Simulation summary

Compound, Case, Theory, Remark, Result
HCOOH* dissociation to HCOO* + H* on O/Mo(110) with 10.7 O atoms/nm², 1.12 nm² cell, harmonic transition-state theory on RPBE//rev-vdW-DF2, "the layer rearranges into a lower form than its reference; the layer has a lower arrangement that the search missed; counts from the reactant's rearranged layer; the top may be too high, as its layer is in a higher form than the reactant's", "log10 of the forward rate constant in s⁻¹ (200 °C) 3.3; log10 of the forward rate constant in s⁻¹ (300 °C) 5.0; log10 of the forward rate constant in s⁻¹ (400 °C) 6.2; log10 of the backward rate constant in s⁻¹ (300 °C, per site at unit coverages) -4.4"
*CH3OH → *CH3O + *H over Ru(10-15), -, harmonic transition-state theory on RPBE//rev-vdW-DF2, -, "log10 of the forward rate constant in s⁻¹ (200 °C) 8.8; log10 of the forward rate constant in s⁻¹ (300 °C) 9.5; log10 of the forward rate constant in s⁻¹ (400 °C) 10.0; log10 of the backward rate constant in s⁻¹ (300 °C, per site at unit coverages) 2.1; log10 of the reaction probability per collision from the gas (300 °C) -3.5"
surface decomposition of TiHCl3* to TiCl3* + H* on the Al termination of Al3Ti(110), -, harmonic transition-state theory on optB88-vdW//rev-vdW-DF2, the same calculation in rev-vdW-DF2 missed its lab check on barriers, "log10 of the forward rate constant in s⁻¹ (200 °C) 6.1; log10 of the forward rate constant in s⁻¹ (300 °C) 7.4; log10 of the forward rate constant in s⁻¹ (400 °C) 8.4; log10 of the backward rate constant in s⁻¹ (300 °C, per site at unit coverages) 10.4"
the reaction CH3CH(CH3)OH* → CH3CH(CH2)OH* + H* on Ir(111), -, harmonic transition-state theory on optB88-vdW//rev-vdW-DF2, the same calculation in rev-vdW-DF2 missed its lab check on barriers, "log10 of the forward rate constant in s⁻¹ (200 °C) 4.9; log10 of the forward rate constant in s⁻¹ (300 °C) 6.1; log10 of the forward rate constant in s⁻¹ (400 °C) 7.0; log10 of the backward rate constant in s⁻¹ (300 °C, per site at unit coverages) 5.1; log10 of the reaction probability per collision from the gas (300 °C) -3.0"
*CH3C(C)NH2 → *CH3C(C)NH + *H over Rh(111), -, harmonic transition-state theory on optB88-vdW//rev-vdW-DF2, the same calculation in rev-vdW-DF2 missed its lab check on barriers, "log10 of the forward rate constant in s⁻¹ (200 °C) 4.3; log10 of the forward rate constant in s⁻¹ (300 °C) 6.0; log10 of the forward rate constant in s⁻¹ (400 °C) 7.2; log10 of the backward rate constant in s⁻¹ (300 °C, per site at unit coverages) 5.5"
the reaction SiI* + H* → HI* + Si* on Si-terminated tetragonal MoSi2(112), -, harmonic transition-state theory on r2SCAN+rVV10//rev-vdW-DF2, "the same calculation in rev-vdW-DF2 missed its lab check on barriers; the surface itself rearranges; only an estimate, as no saddle converged", "log10 of the forward rate constant in s⁻¹ (200 °C, per site at unit coverages) -2.2; log10 of the forward rate constant in s⁻¹ (300 °C, per site at unit coverages) 0.5; log10 of the forward rate constant in s⁻¹ (400 °C, per site at unit coverages) 2.3"
reaction Ti(CH3NCH2)(N(CH3)2)2(Cp)* → Ti(N(CH3)2)2(Cp)* + CH3NCH2* on Si-terminated C49-TiSi2(021) (axes a < c < b), -, harmonic transition-state theory on RPBE//rev-vdW-DF2, -, "log10 of the forward rate constant in s⁻¹ (200 °C) -1.1; log10 of the forward rate constant in s⁻¹ (300 °C) 1.2; log10 of the forward rate constant in s⁻¹ (400 °C) 2.9; log10 of the backward rate constant in s⁻¹ (300 °C, per site at unit coverages) -0.5"
Mo(OH)N(a) + H(a) → MoN(a) + H2O(a) step on a β-Mo2N(001) slab with both Mo and N in the terminating layer, -, harmonic transition-state theory on RPBE//rev-vdW-DF2, "the program warned about an electronic state; the saddle is only one stage's, and another may be higher; DFT didn't follow the whole path", "log10 of the forward rate constant in s⁻¹ (200 °C, per site at unit coverages) -9.8; log10 of the forward rate constant in s⁻¹ (300 °C, per site at unit coverages) -5.6; log10 of the forward rate constant in s⁻¹ (400 °C, per site at unit coverages) -2.8; log10 of the backward rate constant in s⁻¹ (300 °C, per site at unit coverages) 9.1"